First-principles data

We ran PBEsol+DMFT on wolframite-type MoNiO$_{4}$ and found that its largest screened d-shell local moment in the paramagnetic phase is 1.779 μB and its largest equal-time local magnetic moment of any d shell is 1.849 μB.
When the neutral point defect Ga$_{\mathrm{Sb}}$ in GaSb (P4$_{2}$/mnm) (in the gallium-rich limit, using a cell of 32 atoms) is calculated with rSCAN (remark: doubtful: it includes the strain energy of another functional's geometry), the energy of formation is 0.90 eV.